According to hybrid DFT (HSE06), Na2Sb2Se3S in Pm has a ΔHf of -0.66 eV per atom.
According to WC, ordered Rb₀.₅K₀.₅MnCl₃ in Cmmm (remark: doubtful: it includes the strain energy of another functional's geometry) has a ΔHf of -1.43 eV per atom.
According to r2SCAN+SOC, Ta4Pt4Al3In in P-43m has a ΔHf of -0.72 eV per atom.
According to MS0, PtPd4Se8 in R-3m (remark: doubtful: it includes the strain energy of another functional's geometry) has a ΔHf of -0.27 eV per atom.
At the DFT (LDA) level, ordered LiIn₂BiSe₁.₅S₀.₅ in C2 (remark: doubtful: it includes the strain energy of another functional's geometry) shows a ΔHf of -0.50 eV per atom.
According to SevenNet-0 (machine-learned potential), Y3LuSc4In4O2 in Amm2 has a ΔHf of -1.22 eV per atom.
At the PET-OMAD-S (machine-learned potential) level, Ti₃NbMo₂Al₄ in P1 shows a ΔHf of -0.26 eV per atom.
At the DFT (r2SCAN) level, LaSc₃Co₄Ge₂Si₂ in I4mm shows a ΔHf of -0.63 eV per atom.
At the r2SCAN+D4 level, AgCuIn₂Te₂S₂ in Fmm2 (remark: doubtful: it includes the strain energy of another functional's geometry) shows a ΔHf of -0.45 eV per atom.
At the DFT (r2SCAN) level, RbMnP in P4/nmm shows a ΔHf of -0.46 eV per atom.
According to DFT-PBEsol, Sc3NiC4 in Immm has a ΔHf of -0.53 eV per atom.
According to PET-OMAD-S+D3(BJ) (machine-learned potential), ordered RhAl₀.₁₂₅Ga₀.₈₇₅ in R3 has a ΔHf of -0.70 eV per atom.
According to DFT (LDA), VZn₃Ga₃ in R-3m has a ΔHf of -0.14 eV per atom.
At the SevenNet-l3i5 (machine-learned potential) level, Ge3Sn2Pb3 in Fmm2 shows a ΔHf of 0.16 eV per atom.
According to vdW-DF-cx, Sc₂PtPd in Fm-3m (remark: doubtful: it includes the strain energy of another functional's geometry) has a ΔHf of -1.08 eV per atom.
According to hybrid DFT (HSE06), ordered In₀.₅Al₀.₅Se in Cc (remark: doubtful: it includes the strain energy of another functional's geometry) has a ΔHf of -0.73 eV per atom.